Simulation summary

Hf2Os3Sb2 in R3m was studied in rev-vdW-DF2, where its atomic volume equals 18.5 Å³ per atom.